Computed values

DFT (PBE) run on KSn3P3 [Pnma, orthorhombic] finished: longest distance from K to its first shell of neighbours = 3.450 Å
r2SCAN meta-GGA run on K6Si2O7 [P21/c, monoclinic], under 8 GPa finished: longest distance from K to its first shell of neighbours = 2.885 Å, change in volume = -11.98 %